First-principles data

## 4H-SiC (space group P63mc), Ga on Si's site next to Mg on Si's site, 4H polytype, charge -1, spin 1, on the hexagonal site of Si and the quasi-cubic site of Si, about C1 symmetry
PBEsol on HSE06 geometries results
remark: the ground state is unsure
spin population summed over all C atoms: 1.77 electrons
spin population summed over all Ga atoms: 0.01 electrons
spin population summed over all Mg atoms: 0.09 electrons
spin population summed over all Si atoms: 0.13 electrons

## C (carbon) (space group Fd-3m), Ti substitutional (Ti_C), charge +1, spin 1/2, about C1 symmetry
DD-PBE0 on HSE06 geometries results
spin population summed over all C atoms: 0.81 electrons
spin population summed over all Ti atoms: 0.19 electrons